PBE predicts that orthorhombic TiWO5 in Pmn21, no. 31 (under biaxial strain of -1.6% in the (001) plane) has a volume of 13 Å³ per atom.